DFT results

Within r²SCAN, LiOsPt2 (space group P-6m2) is found to have a volume per atom of 14.3 Å3/atom.
Bi3SiZr5 (space group P63/mcm) was studied in r2SCAN+rVV10, where its density equals 9.37 g cm⁻³, its E_compound − E_competing phases equals -5 meV per atom, its cohesion energy equals 5.35 eV atom⁻¹ and its DOS at the Fermi level equals 0.45 per eV per atom.
Within r2SCAN+rVV10, K3Cu3Bi2 (space group R-3m) is found to have a highest hole effective mass in any crystal direction of 1.26 m_0, an energy separation between the highest and second-highest valence bands at the VBM k-point of 0.34 eV, a minimum interband spacing to the next-higher band over near-edge electron states of 0.73 eV, a smallest energy separation to the next band among states near the valence band maximum of 0.00 eV, a heavier-carrier mean m* of 0.79 m_0 and a contrast between electron and hole directions of 24.5.
Within r2SCAN, for the best-conducting or the mean polarisation, CuSi3Y2 (space group P6/mmm) (remark: above a zero of ε1 at 0.85 eV that is too damped to count) is found to have a lowest plasmon energy ħω_p (highest-conductivity or averaged polarization) of 15.67 eV.
LaPS2Se2 (space group Pnnm) was studied in r2SCAN+rVV10, where its density equals 4.14 g cm⁻³, its E_compound − E_competing phases equals 29 meV per atom and its cohesion energy equals 4.41 eV atom⁻¹.
Within a calculation of effective masses (r2SCAN on HSE06's structure, without spin-orbit coupling), CuP3Si2 (space group Cc) is found to have a minimum eigenvalue of the hole effective-mass tensor of 0.28 m_0, a highest hole effective mass in any crystal direction of 6.82 m_0, an energy separation between the highest and second-highest valence bands at the VBM k-point of 0.88 eV, a minimum interband spacing to the next-higher band over near-edge electron states of 0.69 eV, a smallest energy separation to the next band among states near the valence band maximum of 0.23 eV and a splitting between the spin-up and spin-down conduction band minima of 0.00 eV.
Within r2SCAN+U, F5Mn2 (space group P-1) is found to have a heat of formation of -2.86 eV atom⁻¹.
GaMgPd (space group Pnma) was studied in r²SCAN, where its volume per atom equals 16.5 Å3/atom.
calcium nitride bromide (Ca2NBr) (space group R-3m) was studied in r²SCAN, where its density equals 3.55 g cm⁻³, its E_compound − E_competing phases equals -126 meV per atom and its cohesion energy equals 4.21 eV atom⁻¹.
Within HSE06, BrIMg (space group P3m1) is found to have a calculated smallest valence-to-conduction band separation at the same k-point of 4.27 eV.
Within phonons alone in r2SCAN, at 300 K, NbReSi (space group P-62m) is found to have an electron MFP at room temperature from r²SCAN of 1.9 nm.
Within PBEsol, HfNbCN (space group P4/mmm) is found to have an electron-phonon-coupling-weighted log-average phonon energy of 27.3 meV, an intrinsic London penetration depth of 35 nm, a ξ_0 (clean limit) of 65 nm, a superconducting gap variation over the Fermi surface of 35 % and a twice the first moment of the Eliashberg function α²F(ω) of 1249 meV².
gallium(II) selenide (GaSe) (space group P-3m1) was studied in r2SCAN+rVV10, where its density equals 5.02 g cm⁻³ and its cohesion energy equals 3.54 eV atom⁻¹. When GaSe (phase not stated) is measured, the density is 5.03 g/cm³ (298 K).
Within HSE06, CsIn2Sb3Zn (space group P42/mmc) is found to have a calculated smallest valence-to-conduction band separation at the same k-point of 0.48 eV.
InAl3(BO3)4 (space group R32) was studied in r²SCAN, where its ε_∞ (r2SCAN) equals 3.18.
Within HSE06, barium hexafluorogermanate (BaGeF6) (space group R-3m) is found to have a calculated smallest valence-to-conduction band separation at the same k-point of 8.51 eV.